Relaxed structures from a DFT study of these cases:
- a Ga vacancy with added 2 H near the interface of Si3N4 on the polar faces of Al0.25Ga0.75N
- a Ga vacancy near the interface of Si3N4 on the polar faces of Al0.25Ga0.75N

They can include metastable forms and reference structures, such as a clean host or a free molecule. Learned potentials proposed many of the starting structures, and made any amorphous part.

A periodic cell (Al20Ga54H23N146Si50, charge +2, net moment 3 μB), relaxed in r2SCAN:
293
Lattice="11.4786 0 0 -0.4415 11.4701 0 -0.3003 -0.2072 23.7841" pbc="T T T"
H 7.235 10.335 0.004
N 10.191 1.203 0.46
N 0.034 6.629 0.533
N 9.172 4.405 0.67
N 6.982 1.983 0.761
N 3.827 2.718 0.823
N 0.744 3.519 0.828
N 6.084 5.027 0.755
N 2.124 8.903 0.811
N 10.555 9.68 0.795
N 4.298 11.085 0.766
N 1.632 0.42 0.914
N 8.29 7.368 0.9
N 5.232 8.046 0.876
N 3.075 5.797 1.04
N 7.455 10.429 0.986
Ga 8.733 2.493 1.232
Al 0.391 1.666 1.341
Ga 10.118 7.866 1.316
Al 9.239 10.968 1.29
Ga 6.529 0.285 1.418
Ga 3.352 0.883 1.429
Ga 5.689 3.183 1.395
Ga 10.937 4.865 1.395
Ga 7.841 5.568 1.435
Al 4.835 6.289 1.449
Ga 1.716 7.109 1.389
Al 0.828 10.197 1.388
Ga 2.539 4.003 1.476
Ga 6.984 8.641 1.519
Ga 3.898 9.342 1.482
N 0.358 1.754 3.25
N 8.782 2.513 3.236
N 9.221 10.934 3.208
N 5.655 3.316 3.347
N 10.959 4.837 3.3
N 4.798 6.321 3.344
N 1.744 7.099 3.345
N 10.098 7.836 3.272
N 0.858 10.071 3.294
N 6.518 0.207 3.359
N 3.483 0.955 3.369
N 2.575 4.069 3.393
N 7.812 5.541 3.352
N 6.933 8.607 3.423
N 3.89 9.321 3.401
Ga 1.678 0.439 3.917
Ga 10.093 1.24 3.92
Ga 6.996 2.007 3.93
Ga 9.191 4.279 3.945
Ga 10.545 9.65 3.908
Ga 7.446 10.431 3.947
Ga 3.906 2.741 3.99
Ga 0.788 3.508 3.966
Al 6.082 5.045 3.967
Al 3.035 5.826 3.961
Ga -0.044 6.597 3.974
Ga 8.317 7.339 3.953
Al 5.205 8.088 4.004
Al 2.133 8.866 3.99
Ga 4.337 11.145 4.031
N 6.096 5.041 5.848
N 1.686 0.456 5.872
N 10.098 1.229 5.865
N 6.985 1.954 5.898
N 3.889 2.747 5.925
N 0.777 3.54 5.912
N 9.249 4.296 5.892
N 2.995 5.84 5.857
N -0.024 6.547 5.914
N 8.319 7.35 5.883
N 5.183 8.123 5.88
N 2.158 8.84 5.876
N 10.534 9.642 5.856
N 7.411 10.447 5.893
N 4.361 11.124 5.979
Al 6.544 0.205 6.524
Ga 0.385 1.725 6.548
Ga 8.764 2.489 6.505
Ga 5.666 3.253 6.53
Ga 2.568 4.044 6.529
Al 10.982 4.795 6.51
Ga 7.868 5.552 6.483
Ga 4.774 6.32 6.523
Al 1.718 7.1 6.494
Ga 10.105 7.858 6.455
Ga 6.97 8.642 6.488
Al 3.878 9.361 6.526
Ga 9.215 10.906 6.49
Ga 3.438 0.953 6.567
Ga 0.822 10.142 6.589
N 6.529 0.21 8.432
N 8.763 2.505 8.45
N 10.996 4.79 8.41
N 7.824 5.55 8.423
N 1.732 7.095 8.384
N 10.076 7.805 8.388
N 6.939 8.619 8.438
N 3.925 9.318 8.415
N 9.072 11.043 8.398
N 3.426 1.015 8.528
N 0.425 1.708 8.521
N 5.636 3.284 8.49
N 2.617 4.012 8.489
N 4.828 6.312 8.48
N 0.915 10.213 8.482
H 10.345 8.748 8.69
Ga 9.203 4.313 9.017
Al 6.109 5.03 9.043
Ga -0.017 6.59 9.015
Ga 8.288 7.352 9.003
Al 5.215 8.09 9.027
Ga 10.117 1.24 9.11
Ga 6.987 1.991 9.078
Al 3.903 2.756 9.093
Ga 0.846 3.513 9.117
Ga 3.022 5.82 9.088
Ga 2.108 8.889 9.106
Ga 7.41 10.389 9.093
Ga 4.291 11.127 9.052
Al 1.701 0.419 9.153
N 9.2 4.324 10.944
N 6.138 5.013 10.944
N -0.015 6.667 10.941
N 8.361 7.402 10.913
N 5.223 8.088 10.92
N 3.916 2.777 11.006
N 4.27 11.05 11.003
N 1.703 0.472 11.1
N 10.08 1.311 11.051
N 7.046 1.983 11.058
N 0.825 3.509 11.129
N 2.967 5.847 11.057
N 2.178 8.82 11.094
N 7.451 10.416 11.053
Ga 10.969 4.876 11.515
Ga 6.469 0.168 11.579
Al 8.79 2.591 11.569
Ga 5.689 3.238 11.611
Ga 7.872 5.628 11.575
Ga 4.794 6.279 11.551
Ga 10.099 7.886 11.604
Ga 6.993 8.605 11.57
Al 3.934 9.267 11.599
Ga 3.495 0.974 11.694
Al 0.363 1.716 11.656
Ga 2.613 4.052 11.737
Al 1.671 7.092 11.679
Ga 9.099 11.1 11.813
N 10.56 9.812 11.923
Ga 1.022 10.17 11.914
H 10.482 9.586 12.926
H 0.238 1.562 13.239
H 3.774 1.149 13.283
N 6.112 0.005 13.415
N 8.928 2.94 13.383
N 10.791 5.177 13.447
N 8.045 5.745 13.5
N 4.988 6.11 13.464
N 9.979 7.732 13.515
N 6.983 8.264 13.453
N 1.405 7.13 13.566
N 4.066 8.683 13.562
N 5.591 3.147 13.74
N 2.993 4.251 13.701
N 9.016 0.023 13.828
H -0.033 4.492 13.85
H 6.575 3.38 13.932
Si 9.138 4.554 13.932
N 1.626 9.828 13.854
Si 8.38 7.381 14.026
H 4.262 9.622 13.95
Si -0.21 6.8 14.136
Si 5.487 7.63 14.051
Si 4.632 4.654 14.247
H 0.457 2.667 14.307
Si 2.401 8.334 14.338
Si 5.617 1.337 14.426
H 9.323 11.002 14.368
Si 6.96 11.191 14.497
Si 8.83 1.733 14.578
N 0.546 3.407 15.021
Si 0.921 10.603 15.127
N 7.249 1.393 15.158
Si 2.135 3.949 15.181
N 1.532 0.814 15.366
N 10.686 10.646 15.525
N 9.195 4.323 15.605
N 3.336 2.793 15.721
N 8.461 7.848 15.724
N 4.656 0.497 15.756
N 10.096 1.845 15.772
N 5.69 7.656 15.761
N 6.585 10.178 15.791
N -0.378 6.784 15.884
Si 10.605 3.467 16.046
N 4.745 4.846 15.967
N 2.814 8.038 16.027
Si -0.103 0.809 16.128
Si 3.029 1.184 16.117
H 9.018 5.116 16.208
N 1.96 5.288 16.272
Si 7.038 8.59 16.303
Si 9.806 7.583 16.759
Si 4.382 7.945 16.761
N 1.292 10.034 16.766
Si 5.273 10.88 16.78
H 6.436 2.067 16.924
Si 4.575 3.367 16.862
Si 0.493 5.765 17.032
Si 3.463 5.42 17.07
Si -0.363 10.2 17.154
N 4.245 9.595 17.381
N 11.08 4.217 17.482
Si 2.513 9.172 17.466
N 5.709 2.366 17.582
H 6.822 6.044 17.695
N 2.6 1.378 17.766
N 10.303 8.918 17.795
N -0.138 0.323 17.855
N 6.859 0.129 18.03
N 3.5 4.009 18.045
N 9.408 6.436 17.956
N 4.078 6.715 17.968
N 7.083 8.771 18.013
H 1.959 0.673 18.109
H 8.755 2.147 18.496
N 0.611 6.753 18.462
Si 7.934 5.995 18.656
Si 7.377 10.364 18.737
Si 2.673 2.739 18.796
Si 10.069 3.89 18.924
Si 5.927 1.276 19.02
N 9.648 2.21 18.979
N 8.365 4.432 19.206
Si 10.571 6.519 19.244
N 2.118 8.852 19.196
Si 10.364 0.688 19.274
N 8.984 10.675 19.356
Si 10.115 9.301 19.5
Si 6.509 8.132 19.581
Si 4.289 6.293 19.692
N 4.986 -0.058 19.809
N 1.303 3.037 19.819
Si 1.615 7.276 19.806
N 3.818 2.309 19.97
N 5.429 4.908 20.019
N 10.942 4.982 19.951
N 2.577 5.865 20.135
N 7.502 6.866 20.107
N 4.901 7.933 20.14
N 6.402 2.482 20.234
N 9.906 7.779 20.183
N 6.645 9.762 20.176
N 2.146 0.33 20.344
Si 7.117 4.046 20.295
Si 1.722 10.074 20.43
Si 1.141 4.662 20.474
N -0.021 9.894 20.451
Si 3.777 0.747 20.642
Si 4.897 3.377 20.611
Si 4.787 9.744 20.66
Si 1.128 1.598 20.901
N 10.99 0.941 20.991
H -0.383 10.705 20.97
Si 8.695 7.383 21.327
N 0.715 7.377 21.426
H 0.178 8.245 21.384
N 3.138 9.889 21.528
Si 7.265 10.103 21.773
N 8.367 0.293 22.003
N 7.35 4.324 22.033
N 0.802 4.842 22.2
N 9.55 6.032 22.216
N 8.207 8.753 22.182
H 7.562 0.838 22.337
N 4.076 0.951 22.321
N 4.496 3.663 22.267
N 5.533 10.155 22.263
Si 9.807 1.259 22.364
N 1.668 2.301 22.386
N 10.116 3.045 22.369
H 5.469 6.144 22.391
Si -0.165 6.248 22.493
Si 8.961 4.408 22.683
Si 5.773 4.751 22.783
Si 4.05 10.836 22.803
Si 3.419 2.412 22.884
Si 0.367 3.35 22.885
H 4.972 7.912 23.64
H 1.895 8.676 23.573
H 10.194 9.447 23.555
H 7.933 7.32 23.672

A periodic cell (Al20Ga54H23N146Si50, charge +2, net moment 3 μB), relaxed in r2SCAN:
293
Lattice="11.4786 0 0 -0.4415 11.4701 0 -0.3003 -0.2072 23.7841" pbc="T T T"
H 7.284 10.351 0.015
N 10.196 1.201 0.469
N 0.04 6.63 0.537
N 9.172 4.406 0.668
N 6.985 1.985 0.766
N 3.829 2.716 0.826
N 0.75 3.52 0.827
N 6.085 5.028 0.757
N 2.121 8.9 0.835
N 10.559 9.68 0.833
N 4.3 11.084 0.767
N 3.102 5.801 0.925
N 8.302 7.367 0.911
N 5.236 8.042 0.883
N 1.635 0.413 0.958
N 7.468 10.433 1.005
Ga 8.734 2.501 1.221
Al 0.403 1.683 1.337
Ga 1.796 7.044 1.35
Ga 10.136 7.845 1.308
Al 9.245 10.977 1.299
Ga 6.527 0.287 1.407
Ga 3.364 0.898 1.423
Ga 5.684 3.191 1.384
Ga 2.577 4.098 1.443
Ga 10.948 4.863 1.382
Ga 7.829 5.564 1.426
Al 4.761 6.27 1.432
Al 0.841 10.185 1.403
Ga 6.976 8.634 1.504
Ga 3.904 9.333 1.474
N 8.78 2.515 3.234
N 0.353 1.76 3.252
N 5.657 3.318 3.344
N 10.959 4.836 3.292
N 7.817 5.536 3.347
N 1.739 7.107 3.347
N 10.094 7.833 3.302
N 0.843 10.071 3.349
N 9.224 10.93 3.251
N 6.516 0.212 3.355
N 3.49 0.955 3.37
N 2.574 4.055 3.393
N 4.821 6.327 3.356
N 6.933 8.611 3.415
N 3.893 9.322 3.401
Ga 10.531 9.632 3.818
Ga 1.684 0.468 3.888
Ga 10.096 1.266 3.913
Ga 6.991 2.014 3.919
Ga 9.196 4.286 3.935
Al 3.045 5.823 3.909
Ga 8.295 7.329 3.935
Ga 7.42 10.425 3.934
Ga 3.902 2.755 3.975
Ga 0.806 3.519 3.952
Al 6.079 5.051 3.957
Ga -0.015 6.584 3.955
Al 5.209 8.074 3.994
Al 2.149 8.838 3.973
Ga 4.336 11.143 4.02
N 6.095 5.035 5.845
N 3.002 5.838 5.839
N 1.704 0.484 5.858
N 10.099 1.266 5.859
N 6.987 1.955 5.896
N 3.898 2.753 5.921
N 0.784 3.531 5.91
N 9.252 4.309 5.89
N 0 6.515 5.895
N 8.291 7.339 5.859
N 5.194 8.123 5.878
N 2.187 8.831 5.868
N 7.386 10.449 5.88
N 4.357 11.126 5.977
N 10.541 9.652 6.108
Al 6.528 0.215 6.522
Ga 8.753 2.52 6.505
Ga 5.667 3.258 6.526
Ga 2.574 4.05 6.514
Al 10.993 4.775 6.515
Ga 7.85 5.541 6.489
Ga 4.773 6.315 6.509
Al 1.73 7.083 6.483
Ga 10.067 7.674 6.481
Ga 6.971 8.638 6.494
Al 3.909 9.356 6.516
Ga 0.953 10.175 6.495
Ga 9.113 11.015 6.479
Ga 3.462 0.977 6.554
Ga 0.39 1.737 6.55
H 10.471 9.533 7.148
N 6.524 0.213 8.431
N 8.761 2.509 8.449
N 11.004 4.782 8.413
N 7.812 5.546 8.424
N 1.733 7.088 8.377
N 10.065 7.762 8.355
N 6.94 8.621 8.438
N 3.933 9.321 8.411
N 1.091 10.253 8.425
N 9.047 11.068 8.391
N 3.429 1.01 8.523
N 0.423 1.703 8.524
N 5.634 3.281 8.489
N 2.616 4.005 8.483
N 4.824 6.31 8.476
Ga 9.204 4.328 9.016
Al 6.106 5.03 9.045
Ga -0.046 6.628 9.011
Ga 8.327 7.37 8.996
Al 5.228 8.079 9.028
Ga 10.11 1.253 9.123
Ga 6.985 1.995 9.08
Al 3.908 2.763 9.096
Ga 0.846 3.524 9.125
Ga 3.022 5.809 9.087
Ga 2.168 8.824 9.13
Ga 7.406 10.386 9.097
Ga 4.302 11.13 9.062
Al 1.722 0.492 9.19
N 9.198 4.327 10.943
N 6.133 5.011 10.945
N -0.013 6.668 10.941
N 8.355 7.402 10.911
N 5.219 8.088 10.918
N 3.913 2.773 11.006
N 4.267 11.051 11.008
N 1.694 0.472 11.101
N 10.077 1.315 11.056
N 7.044 1.985 11.057
N 0.824 3.507 11.134
N 2.965 5.845 11.055
N 2.178 8.819 11.096
N 7.446 10.419 11.054
Ga 10.967 4.883 11.514
Ga 6.469 0.173 11.585
Al 8.786 2.597 11.571
Ga 5.686 3.239 11.615
Ga 7.87 5.633 11.572
Ga 4.791 6.278 11.553
Ga 10.098 7.893 11.583
Ga 6.994 8.603 11.569
Al 3.939 9.268 11.611
Ga 3.493 0.976 11.71
Al 0.355 1.721 11.668
Ga 2.612 4.052 11.75
Al 1.666 7.084 11.685
Ga 9.096 11.1 11.818
N 10.561 9.818 11.921
Ga 1.021 10.169 11.934
H 10.478 9.581 12.923
H 0.236 1.547 13.246
H 3.709 1.133 13.288
N 6.111 0.023 13.421
N 8.927 2.943 13.383
N 10.787 5.181 13.444
N 8.043 5.749 13.497
N 4.987 6.112 13.463
N 9.976 7.738 13.504
N 6.979 8.269 13.45
N 1.401 7.135 13.566
N 4.065 8.686 13.562
N 5.59 3.146 13.746
N 2.991 4.245 13.7
N 9.017 0.023 13.827
H -0.036 4.498 13.85
H 6.572 3.386 13.934
Si 9.136 4.559 13.931
N 1.628 9.831 13.853
Si 8.38 7.386 14.021
H 4.26 9.621 13.959
Si -0.216 6.806 14.132
Si 5.488 7.629 14.052
Si 4.622 4.657 14.246
H 0.458 2.668 14.305
Si 2.399 8.332 14.34
Si 5.639 1.35 14.449
H 9.324 11.002 14.369
Si 6.962 11.192 14.5
Si 8.837 1.736 14.579
N 0.545 3.411 15.014
Si 0.921 10.605 15.128
N 7.262 1.395 15.169
Si 2.133 3.954 15.176
N 1.535 0.815 15.366
N 10.686 10.649 15.521
N 9.193 4.323 15.602
N 3.329 2.8 15.736
N 8.459 7.853 15.719
N 4.661 0.506 15.758
N 10.102 1.847 15.768
N 5.688 7.658 15.76
N 6.582 10.18 15.79
N -0.384 6.787 15.879
Si 10.605 3.47 16.042
N 4.74 4.85 15.966
N 2.813 8.038 16.025
Si -0.1 0.811 16.13
Si 3.032 1.186 16.12
H 9.015 5.113 16.209
N 1.955 5.293 16.268
Si 7.036 8.591 16.304
Si 9.801 7.585 16.756
Si 4.38 7.946 16.762
N 1.289 10.031 16.762
Si 5.273 10.882 16.785
H 6.445 2.079 16.934
Si 4.577 3.375 16.868
Si 0.488 5.768 17.03
Si 3.455 5.425 17.07
Si -0.367 10.2 17.152
N 4.24 9.598 17.377
N 11.078 4.219 17.475
Si 2.509 9.171 17.468
N 5.709 2.372 17.585
H 6.814 6.048 17.693
N 2.598 1.376 17.767
N 10.296 8.921 17.791
N -0.137 0.323 17.853
N 6.854 0.13 18.032
N 3.494 4.011 18.044
N 9.401 6.436 17.95
N 4.074 6.717 17.967
N 7.078 8.773 18.012
H 1.945 0.678 18.103
H 8.741 2.146 18.512
N 0.603 6.759 18.456
Si 7.928 5.995 18.654
Si 7.373 10.366 18.739
Si 2.671 2.738 18.799
Si 10.061 3.892 18.916
Si 5.919 1.277 19.025
N 9.646 2.211 18.971
N 8.356 4.43 19.198
Si 10.564 6.518 19.24
N 2.115 8.851 19.194
Si 10.361 0.69 19.273
N 8.98 10.678 19.352
Si 10.11 9.302 19.498
Si 6.504 8.131 19.581
Si 4.282 6.29 19.695
N 4.982 -0.062 19.81
N 1.302 3.034 19.819
Si 1.607 7.274 19.805
N 10.931 4.982 19.938
N 3.828 2.303 19.959
N 5.424 4.904 20.01
N 2.568 5.862 20.125
N 7.498 6.865 20.106
N 4.896 7.932 20.137
N 6.406 2.479 20.235
N 9.897 7.78 20.178
N 6.644 9.76 20.177
N 2.142 0.329 20.34
Si 7.115 4.047 20.296
N -0.025 9.894 20.447
Si 1.719 10.073 20.43
Si 1.127 4.659 20.472
Si 3.774 0.743 20.644
Si 4.899 3.372 20.613
Si 4.783 9.741 20.663
Si 1.125 1.597 20.903
N 10.987 0.939 20.989
H -0.387 10.706 20.964
Si 8.693 7.38 21.329
N 0.707 7.373 21.418
H 0.168 8.239 21.377
N 3.135 9.889 21.527
Si 7.26 10.099 21.776
N 8.365 0.289 22.007
N 7.345 4.329 22.031
N 0.778 4.832 22.184
N 9.546 6.033 22.215
N 8.206 8.753 22.186
H 7.559 0.84 22.327
N 4.068 0.95 22.322
N 4.501 3.654 22.262
N 5.53 10.155 22.264
Si 9.804 1.261 22.362
N 1.664 2.294 22.389
N 10.106 3.038 22.369
H 5.466 6.147 22.384
Si -0.164 6.244 22.497
Si 8.956 4.407 22.68
Si 5.759 4.757 22.789
Si 4.048 10.837 22.804
Si 3.419 2.418 22.891
Si 0.368 3.351 22.888
H 4.956 7.889 23.645
H 1.89 8.685 23.596
H 10.207 9.453 23.591
H 7.952 7.314 23.683

A periodic cell (Al20Ga54H23N146Si50, charge +1, net moment 2 μB), relaxed in r2SCAN:
293
Lattice="11.4786 0 0 -0.4415 11.4701 0 -0.3003 -0.2072 23.7841" pbc="T T T"
H 7.254 10.324 0.015
N 10.193 1.202 0.468
N 0.039 6.631 0.537
N 9.17 4.408 0.676
N 6.983 1.981 0.773
N 3.828 2.716 0.833
N 0.747 3.521 0.834
N 6.085 5.026 0.766
N 2.122 8.898 0.827
N 10.557 9.68 0.809
N 4.298 11.083 0.774
N 1.633 0.417 0.934
N 8.297 7.369 0.913
N 5.235 8.042 0.899
N 3.095 5.802 0.955
N 7.46 10.425 0.998
Ga 8.733 2.497 1.239
Al 0.398 1.678 1.349
Ga 10.133 7.858 1.326
Al 9.243 10.966 1.305
Ga 6.53 0.281 1.424
Ga 3.356 0.893 1.44
Ga 5.685 3.186 1.4
Ga 10.946 4.868 1.396
Ga 7.832 5.57 1.442
Al 4.768 6.272 1.448
Ga 1.781 7.057 1.371
Al 0.834 10.185 1.401
Ga 2.57 4.085 1.46
Ga 6.979 8.633 1.531
Ga 3.896 9.333 1.491
N 8.782 2.511 3.245
N 9.222 10.934 3.223
N 0.356 1.748 3.261
N 10.961 4.835 3.304
N 10.099 7.835 3.284
N 0.857 10.073 3.308
N 6.517 0.205 3.368
N 3.482 0.95 3.381
N 5.655 3.315 3.355
N 2.573 4.054 3.402
N 7.817 5.539 3.362
N 4.817 6.325 3.366
N 1.737 7.108 3.359
N 6.938 8.61 3.438
N 3.89 9.319 3.414
Ga 1.677 0.436 3.928
Ga 10.094 1.241 3.928
Ga 6.992 2.009 3.932
Ga 9.197 4.281 3.945
Al 3.038 5.825 3.928
Ga 10.547 9.646 3.921
Ga 3.897 2.745 3.991
Ga 0.801 3.507 3.963
Al 6.08 5.05 3.97
Ga -0.031 6.597 3.973
Ga 8.32 7.337 3.957
Al 5.207 8.078 4.01
Al 2.13 8.856 3.996
Ga 7.446 10.431 3.955
Ga 4.335 11.14 4.037
N 2.998 5.835 5.85
N 1.683 0.449 5.888
N 10.094 1.227 5.88
N 6.983 1.951 5.904
N 3.889 2.74 5.933
N 0.776 3.53 5.917
N 9.249 4.293 5.897
N 6.099 5.034 5.856
N -0.023 6.537 5.919
N 8.319 7.347 5.891
N 5.185 8.124 5.891
N 2.158 8.84 5.889
N 10.529 9.638 5.873
N 7.412 10.451 5.908
N 4.359 11.123 5.989
Al 6.538 0.205 6.529
Ga 8.758 2.492 6.507
Ga 5.662 3.25 6.532
Ga 2.568 4.043 6.522
Al 10.984 4.785 6.51
Ga 7.867 5.547 6.484
Ga 4.771 6.315 6.514
Al 1.723 7.093 6.487
Ga 10.11 7.846 6.453
Ga 6.97 8.64 6.49
Al 3.877 9.357 6.531
Ga 9.207 10.911 6.491
Ga 3.435 0.951 6.574
Ga 0.385 1.721 6.557
Ga 0.822 10.133 6.61
N 6.538 0.207 8.44
N 10.997 4.762 8.412
N 7.823 5.544 8.426
N 1.736 7.087 8.382
N 10.085 7.759 8.388
N 6.947 8.623 8.443
N 3.925 9.315 8.421
N 9.152 10.98 8.446
N 3.418 1.005 8.54
N 0.417 1.69 8.537
N 8.753 2.503 8.455
N 5.631 3.279 8.497
N 2.615 4.004 8.49
N 4.832 6.309 8.479
N 0.872 10.19 8.514
H 10.425 8.667 8.711
H 9.931 10.405 8.774
Ga 9.2 4.308 9.018
Al 6.107 5.025 9.043
Ga -0.001 6.552 9.009
Ga 8.287 7.345 8.999
Al 5.217 8.089 9.023
Ga 10.095 1.263 9.117
Ga 6.979 1.991 9.085
Al 3.897 2.748 9.097
Ga 0.85 3.496 9.123
Ga 3.027 5.815 9.084
Ga 2.102 8.889 9.108
Ga 7.415 10.398 9.093
Ga 4.294 11.124 9.052
Al 1.696 0.394 9.168
N 9.201 4.319 10.949
N 6.139 5.009 10.946
N -0.009 6.651 10.936
N 8.355 7.396 10.908
N 5.222 8.085 10.917
N 3.911 2.77 11.012
N 4.27 11.048 11.007
N 1.698 0.454 11.127
N 10.072 1.295 11.065
N 7.044 1.982 11.066
N 0.823 3.498 11.138
N 2.971 5.841 11.052
N 2.18 8.814 11.101
N 7.452 10.416 11.055
Ga 10.972 4.87 11.519
Ga 4.793 6.277 11.55
Ga 6.47 0.164 11.58
Al 8.788 2.587 11.579
Ga 5.683 3.237 11.618
Ga 7.873 5.629 11.571
Ga 10.106 7.891 11.565
Ga 6.99 8.605 11.559
Al 3.933 9.264 11.595
Ga 3.494 0.968 11.696
Al 0.358 1.706 11.664
Al 1.677 7.086 11.672
N 10.56 9.783 11.69
Ga 2.61 4.053 11.753
Ga 1.002 10.138 11.945
Ga 9.101 11.073 11.852
H 0.219 1.547 13.246
H 3.828 1.161 13.295
N 6.107 -0.006 13.415
N 8.93 2.959 13.389
N 10.791 5.213 13.448
N 6.978 8.29 13.447
N 8.075 5.788 13.495
N 5 6.115 13.461
N 9.993 7.806 13.474
N 1.41 7.147 13.558
N 4.067 8.69 13.561
N 5.583 3.153 13.735
N 2.979 4.261 13.687
N 9.019 0.021 13.834
H 6.562 3.383 13.943
H -0.025 4.541 13.866
Si 9.144 4.578 13.934
H 4.27 9.629 13.944
N 1.619 9.836 13.86
Si 8.389 7.432 14.007
Si 5.49 7.633 14.048
Si -0.204 6.844 14.119
Si 4.606 4.659 14.234
H 0.443 2.675 14.293
Si 2.404 8.343 14.334
Si 5.586 1.332 14.41
H 9.325 10.996 14.377
Si 6.954 11.198 14.498
Si 8.822 1.744 14.579
N 0.539 3.415 15.006
N 7.238 1.399 15.142
Si 0.903 10.608 15.13
Si 2.139 3.944 15.159
N 1.522 0.818 15.371
N 10.674 10.655 15.539
N 9.194 4.338 15.604
N 3.332 2.785 15.727
N 8.469 7.88 15.709
N 4.646 0.489 15.758
N 10.088 1.853 15.774
N 5.692 7.663 15.759
N 6.581 10.188 15.794
N -0.385 6.808 15.868
Si 10.603 3.474 16.036
N 4.728 4.848 15.958
N 2.813 8.046 16.023
Si -0.111 0.817 16.137
Si 3.02 1.185 16.126
H 9.03 5.131 16.211
N 1.951 5.288 16.259
Si 7.037 8.601 16.302
Si 9.804 7.602 16.754
Si 4.38 7.945 16.759
N 1.286 10.037 16.768
Si 5.266 10.884 16.782
H 6.423 2.069 16.919
Si 4.559 3.367 16.855
Si 0.488 5.774 17.018
Si 3.45 5.42 17.064
Si -0.367 10.212 17.165
N 4.242 9.595 17.384
N 11.074 4.226 17.471
Si 2.509 9.174 17.466
N 5.697 2.368 17.578
H 6.814 6.053 17.689
N 2.594 1.374 17.775
N 10.297 8.929 17.799
N -0.142 0.334 17.864
N 9.399 6.446 17.943
N 6.852 0.134 18.032
N 3.49 4.013 18.045
N 4.069 6.716 17.962
N 7.083 8.777 18.012
H 1.966 0.665 18.133
N 0.603 6.763 18.448
H 8.739 2.153 18.518
Si 7.928 6.002 18.649
Si 7.37 10.371 18.739
Si 2.668 2.741 18.799
Si 10.06 3.897 18.915
Si 5.915 1.283 19.02
N 9.644 2.218 18.977
N 8.355 4.438 19.197
Si 10.565 6.524 19.234
N 2.111 8.854 19.195
Si 10.358 0.697 19.282
N 8.977 10.684 19.359
Si 10.107 9.307 19.505
Si 6.503 8.136 19.58
Si 4.279 6.292 19.69
N 4.978 -0.055 19.809
N 1.297 3.037 19.821
Si 1.605 7.277 19.803
N 10.932 4.988 19.935
N 3.82 2.309 19.968
N 5.421 4.91 20.013
N 2.566 5.866 20.125
N 7.497 6.868 20.103
N 4.895 7.935 20.134
N 6.402 2.487 20.23
N 9.896 7.781 20.178
N 6.639 9.765 20.176
N 2.14 0.331 20.349
Si 7.113 4.055 20.297
Si 1.717 10.075 20.434
Si 1.125 4.662 20.474
N -0.028 9.897 20.454
Si 3.772 0.748 20.649
Si 4.896 3.378 20.616
Si 4.781 9.747 20.663
Si 1.123 1.601 20.908
N 10.985 0.942 20.996
H -0.387 10.711 20.971
Si 8.692 7.38 21.33
N 0.705 7.374 21.417
H 0.167 8.241 21.379
N 3.134 9.891 21.528
Si 7.259 10.105 21.777
N 8.362 0.294 22.009
N 7.344 4.33 22.034
N 0.777 4.835 22.186
N 9.545 6.034 22.215
N 8.203 8.755 22.177
N 4.069 0.951 22.326
N 4.501 3.655 22.268
N 5.527 10.158 22.262
H 7.56 0.836 22.352
Si 9.802 1.262 22.377
N 1.665 2.301 22.392
N 10.107 3.043 22.373
H 5.466 6.144 22.393
Si -0.165 6.247 22.505
Si 8.955 4.409 22.689
Si 5.762 4.755 22.8
Si 4.046 10.837 22.813
Si 3.419 2.417 22.899
Si 0.366 3.353 22.896
H 1.9 8.67 23.589
H 10.2 9.448 23.569
H 7.939 7.317 23.686
H 4.962 7.893 23.662
